First-principles data

With DFT (r2SCAN), we obtain for LuPdZn2 (Cmcm, no. 63) a magnetization M of 0.00 μB per atom.